Computed values

At the r2SCAN with HSE06 band edges level, As on S's site in zinc-blende CdS (F-43m) (in the growth that favours it most, with chemical potentials relative to the elements of -0.1 eV for As and -1.38 eV for S) (remark: not checked against measurements) shows a ΔE<sub>f</sub>(q = +3) with the Fermi energy at the VBM of 0.26 eV, a ΔE<sub>f</sub>(q = +2) with the Fermi energy at the VBM of 0.56 eV, a ΔE<sub>f</sub>(q = +1) with the Fermi energy at the VBM of 0.87 eV and a ΔE<sub>f</sub>(q = -1) with the Fermi energy at the VBM of 2.36 eV.

At the LAK level, BaPtAs<sub>2</sub> (No. 63) (r²SCAN geometry, c < a < b setting) shows a ballistic conductance per unit area across the (001) plane of 0.389 ×10¹⁵ S/m², a ballistic conductance per unit area across the (100) plane of 0.346 ×10¹⁵ S/m², a ballistic conductance per unit area across the (010) plane of 0.173 ×10¹⁵ S/m², a ballistic conductance per unit area across the (110) plane of 0.339 ×10¹⁵ S/m², a ballistic conductance per unit area across the (101) plane of 0.396 ×10¹⁵ S/m² and a ballistic conductance per unit area across the (011) plane of 0.382 ×10¹⁵ S/m².